Calculated properties

* bare tungsten(110), reaction [C5H4N]* + MoF6 → F* + [C5H4N]MoF5* at a full inhibitor layer of pyridine (bound by pyridine → C5H4N* + ½ H2; 4.7 per nm²), at a gas pressure of 10 Pa, in a 1.48 nm² simulation cell: transition-state theory on optB88-vdW//r2SCAN+rVV10 (remark: not checked against measurements; each molecule is taken to wait as the bound ion; no saddle was found; the adsorbed precursor is ionized, so this holds only at about one per cell; the product can fall back, so it assumes a further step that takes 1 s; the products lie above the transition state; with estimated vibrations) log10 of the net rate per site in s⁻¹ at 250 °C, ignoring competing reactions -10.5, log10 of the net rate per site in s⁻¹ at 400 °C, ignoring competing reactions -8.4, log10 of the net rate per site in s⁻¹ at 550 °C, ignoring competing reactions -7.3
* Ge-O bond breaking by F⁻(aq) in GeO2 modeled as a Ge(OGeH3)(OH)2-OGeH3 cluster, extra explicit waters: 3, etchant: 1 M, mechanism: associative: ωB97M-V/C-PCM//B3LYP-D4 (remark: this method missed its lab check) Gibbs free energy barrier at 25 °C (largest rise from the reactants or any preceding minimum) 60.8 kJ/mol, lg(k/s⁻¹) per bond from Eyring theory at 25 °C and c(etchant) = 1 mol/L 2.1
* amorphous In-Ga oxide (In:Ga = 1:1), O atom (bonded to 3 In and 1 Ga; 3.30 Å from the defect) at interstitial H (charge +1; as a hydroxyl; nearest metals Ga at 2.3 Å, Ga at 2.3 Å, Ga at 2.5 Å, Ga at 2.9 Å and In at 3.2 Å): LAK on r2SCAN geometries (remark: such values missed their lab check; a learned potential made the glass) C_Q(¹⁷O) -3.50 MHz
* gas-phase dissociative electron attachment e⁻ + AlMe2(O2CH) → AlMe(O2CH)⁻ (rearranged) + CH3: CCSD(T)//ωB97X-D3(BJ) (remark: not checked against measurements) thermochemical threshold Eth(0 K) 2.52 eV
* amorphous InGaO_x (In/Ga = 2/1), O atom (bonded to 1 In and 2 Ga; 1.53 Å from the defect) at an O vacancy holding one H (charge +1; as H on metal; the missing O was bonded to 1 In and 2 Ga; nearest metals Ga at 2.1 Å, Ga at 2.5 Å, In at 3.1 Å, Ga at 3.2 Å and Ga at 3.6 Å): LAK on r2SCAN geometries (remark: such values missed their lab check; a learned potential made the glass; the sign means little, as η is near 1) C_Q(¹⁷O) -4.75 MHz
* NMe3 adsorbed on hydroxylated monoclinic ZrO2(-111), with 4.5 bridging OH per nm², non-dissociative adsorption, θ = 0.75 nm⁻²: r2SCAN+rVV10 minimum N-Zr distance between adsorbate N and surface Zr 2.57 Å, maximum adsorption-induced C–N bond length change 0.025 Å
* clean (110) surface of molybdenum, C atom (bonded to 2 H and C, and to 2 Mo of the surface) of intact adsorbed C2H4, θ = 0.89 nm⁻²: PBEsol ΔSCF on r2SCAN+rVV10 geometries (remark: not checked against measurements; at best metastable, as a reacted form is lower) ΔBE(C 1s) vs. C bonded to 2 H and C in C2H4(g) after adding Φ of the adsorbate-free surface -2.10 eV
* beta-gallium(III) oxide (C2/m, #12), S_i, in the most stable geometry along its diffusion pathway: HSE06 (remark: a rival form or path lies close; not checked against measurements) Ω_rel for q = +2 with EF at the valence-band maximum 21.5 Å3, relaxation volume in charge state +2 with the Fermi level at the conduction band minimum 36.3 Å3
* Cl-terminated Si(001)-(2×1), reaction H2(g) + Cl* → H* + HCl(g) (exchange with a surface group; the two bonds swap partners) at a surface Ge atom next to Ge, slab model with a 2.36 nm² lateral cell: r2SCAN+rVV10 R(H-Ge) in the transition-state geometry, new bond 1.82 Å, R(H-Cl) in the transition-state geometry, new bond 1.83 Å, d(H–H) at the TS (bond cleaved) 0.86 Å, TS bond length of the Ge–Cl bond that is cleaved 2.84 Å, lower bound on the imaginary vibrational wavenumber of the transition state 593 cm^-1
* In-Ga-Zn oxide (amorphous, 1:3:6 metal atomic ratio), metal with a share of the trapped electrons at interstitial H (charge -1; with two electrons trapped on metals): r2SCAN (remark: such values missed their lab check; a learned potential made the glass; some sites include a lasting rearrangement of the glass; most sites are probably less stable than at charge +1) average magnitude of C_Q(⁷¹Ga) over 5 such Ga sites 21.0 MHz, ⁷¹Ga QCC magnitude (C_Q), min. of 5 sites where the metal is Ga 17.1 MHz, maximum absolute ⁷¹Ga quadrupolar coupling constant C_Q among 5 sites where that atom is Ga 24.3 MHz, 1σ width of the distribution of ⁷¹Ga quadrupolar coupling magnitudes C_Q over 5 sites where that atom is gallium 3.0 MHz
* amorphous In-Ga-Zn oxide (In:Ga:Zn = 3:1:2), O atom (bonded to 1 In, 1 Ga and 2 Zn; 3.45 Å from the defect) at interstitial H (charge +1; as a hydroxyl; nearest metals Zn at 2.5 Å, In at 2.7 Å, Ga at 2.8 Å, Ga at 3.0 Å and In at 3.1 Å): LAK on r2SCAN geometries (remark: such values missed their lab check; a learned potential made the glass; the structure isn't a minimum in HSE06) C_Q(¹⁷O) -3.37 MHz
* rutile-phase TiO2 containing 1 Ba and 2 Ta in place of Ti atoms per 16 formula units, lowest-energy arrangement identified, unstressed, P1, a ≤ b in the ideal rutile setting, single-domain constant-strain response at 0 K: r2SCAN+rVV10 with PBEsol's Born charges and ε∞ (remark: this method missed its lab check; the rutile cell is partly reconstructed; the rutile cell can't hold a distortion that may lower it; the cell is polar, so this may be a frozen ferroelectric's response; undoped rutile TiO2 comes out much too soft) smallest principal static dielectric constant εs,min 44.5, middle eigenvalue of the static dielectric tensor 159, ε_static (largest eigenvalue) 183
* vapor-phase oxidative addition (OA) step RhCl(PF3) + H2O → RhH(OH)Cl(PF3): PBE0-D3(BJ)//ωB97X-D3(BJ) (remark: the same calculation in ωB97M-V missed its lab check on transition metals' reaction enthalpies; a species has a lower, rearranged form) molar reaction enthalpy ΔrH at T = 298 K -24.3 kJ/mol
* threefold-coordinated C atom on a top-layer Si site (three C neighbors, one dangling bond) near the polar 4H-SiC/SiO2 interface in model 4, 0.9 Å into the 4H-SiC from interface 1, the Si face, (0001), of 4H-SiC against SiO2, total charge 0, reaction: C-H + HF → C-F + H2: r2SCAN+rVV10 (remark: one path at one site in one model; an end point may not be fully relaxed; more than one step, with one saddle converged; a lower spin state wasn't relaxed; not checked against measurements) transition-state energy relative to the isolated neutral passivated site and gas-phase HF 3.82 eV
* non-crystalline Al2O3 carrying 7.2 OH per nm² of surface, C atom (bonded to 2 H and 2 C; C-C 1.48 to 1.52 Å) of intact adsorbed butanal, θ = 0.90 nm⁻²: r2SCAN ΔSCF on r2SCAN+rVV10 geometries (remark: not checked against measurements; one small patch, and a learned potential made the glass; the surface is metastable, as it has a lower form) initial-state part of the C 1s shift (relative to C bonded to 2 H and 2 C in gaseous butanal, 1.50 and 1.52 Å from its heavy neighbours) 1.02 eV
* RuF on O-precovered Ru(0001) (11.8 O/nm²), slab area 1.02 × 10⁻¹⁴ cm² per cell: rev-vdW-DF2 (remark: this method missed its lab check on clean surfaces) formation energy (reference species: Ru(s), HF(g), H2(g)) 1.37 eV, change in adsorption energy relative to the clean surface (positive = weaker binding) 1.12 eV